Cd4Zn2S3Se3 (P3m1), +4.5% shear strain between [11-20] and [0001]
functional: PBEsol
avg. NN distance r_NN: 2.481 angstrom
minimum distance from Cd to its nearest neighbors: 2.511 angstrom
maximum first-shell Cd–neighbour separation r_max: 2.638 angstrom

CuSi4 (Ccce), with the lattice vectors of AuSi4
functional: PBEsol
avg. NN distance r_NN: 2.475 angstrom
Cu-site bond length averaged over the 8 nearest neighbours: 2.504 angstrom

HfZrW2Nb2 (Imm2), with the lattice vectors of HfZrW2Mo2
functional: PBEsol
avg. NN distance r_NN: 2.812 angstrom
Nb-site bond length averaged over the 6 nearest neighbours: 2.661 angstrom

AgI (silver iodide) (F-43m), +3% (001) biaxial strain, out-of-plane dimension fixed
functional: PBE
avg. NN distance r_NN: 2.928 angstrom
minimum distance from I to its nearest neighbors: 2.928 angstrom
maximum first-shell I–neighbour separation r_max: 2.928 angstrom